Q: What does rev-vdW-DF2 give for As(NMe2)3 adsorbed on bare Cu(111) (coverage 1.14 per nm², intact)?
A: The length of the shortest adsorbate-to-surface As-Cu bond is 2.40 Å.

Task: estimate the PBEsol ΔSCF on r2SCAN+rVV10 geometries result for an O atom (in a molecule with no bond to the surface; bonded to H and C; accepting an H bond from O, donating an H bond to O) of intact adsorbed acetylacetone (enol) on (101) surface of α-cristobalite SiO$_{2}$ with a single-silanol density of 4.9 nm⁻² (coverage 0.61 per nm²) (remark: its lab check passed, but had no case like this).
Answer: E$_{B}$(O 1s) (adsorbate-free surface E$_{vac}$ = 0, calibrated to one experimental line) 539.23 eV and O 1s BE shift from the substrate signal 1.29 eV

Task: estimate the r²SCAN result for Ge_i at the 30° Shockley partial in Ge (space group Fd$\bar{3}$m) (Burgers vector 1/6⟨112⟩, line along ⟨110⟩, glide plane (111), core structure: glide set, with its core atoms paired along the line, one defect per 16.1 Å of line).
Answer: V$_{rel}$ in bulk (charge state 0) 23.7 Å3

Q: What does r²SCAN give for a Ga$_\text{Al}$ center in alpha-Al$_{2}$O$_{3}$ (space group R$\bar{3}$c)?
A: The Bader charge on Ga for defect charge state q = 0 is 2.02 e and the Bader charge on Ga for defect charge state q = -2 is 0.80 e.

Task: estimate the ωB97M-V//ωB97X-D3(BJ) result for the TaCl$_{4}$ + Cl⁻ channel of DEA to gaseous TaCl$_{5}$ (remark: not checked against measurements).
Answer: thermochemical threshold at 0 K -0.07 eV

Q: What does DD-r2SCAN give for a Tc substitutional on Ga in monoclinic Ga2O3 (Ga site type: 6 × O at mean 2.00 Å, spin polarization 1 μB at q = +3 and 2 μB at q = +2, metastable minimum used for q = +3) (remark: the host also self-traps holes; such values missed their lab check)?
A: The vertical optical ionization energy, hole to the valence band, initial charge state +3 is 1.66 eV.

Q: What does rev-vdW-DF2 give for the reaction Ti(CH3)(Cp)* → Ti(CH3)* + (Cp)* on Si-terminated TiSi(210) (axes b < c < a) (remark: this method missed its lab check; the saddle has no imaginary mode on a rigid slab; DFT didn't follow the whole path)?
A: The transition-state energy relative to the adsorbed reactant is 1.75 eV.

Q: What does ωB97M-V//ωB97X-D3(BJ) give for gaseous CH2CH2CH2CH2CH2CH2SH (remark: not checked against measurements)?
A: The adiabatic ionisation potential (AIP) for forming the rearranged cation is 5.33 eV.